formula & symmetry & system & functional & remark & result & expt. \\
\hline
tetragonal GaAl4AsP4 & I-4, #82 & - & PBE+D3(BJ) & - & reciprocal of the direction-averaged inverse hole effective mass 0.304 m0 & - \\
monoclinic W2S3Se & Pm, #6 & 2D sheet, layer count 2 & r2SCAN+rVV10 & doubtful & E_vac − E_VBM 5.41 eV & - \\
hexagonal Li2MgPb & P6_3/mmc, #194 & neutral Mg-site vacancy, 24 atoms per supercell, pure elements as reference & r2SCAN meta-GGA & doubtful & energy of formation 1.09 eV & - \\
orthorhombic Cd3SeS2 & Imm2, #44 & - & r2SCAN meta-GGA & - & D_calc 5.019 g/cm^3; average distance from each atom to its closest neighbor 2.562 Å; average distance d_avg from Se to the 4 nearest atoms 2.647 Å; average distance d_avg from S to the 4 nearest atoms 2.550 Å & - \\
TaWSe4 & - & neutral W-site vacancy in a sheet, 36 atoms per supercell & GGA-PBE & - & DOS near E_F (about ±0.4 eV) 0.499 states/eV per atom & - \\
rhombohedral Zn2PI & R3m, #160 & 2D sheet, layer count 3 & PBE+D3(BJ) & - & cleavage energy E_cl 0.34 J/m^2 & - \\
trigonal W2Ti2C3Si & P-3m1, #164 & - & GGA-PBE & - & DOS near E_F (about ±0.4 eV) 0.396 states/eV per atom & - \\
α-CsCl & - & (110) slab, d_slab = 14.1 Å & SCAN & - & calculated VBM–CBM gap 5.14 eV & bulk CsCl (Pm-3m): band gap 8.3 eV \\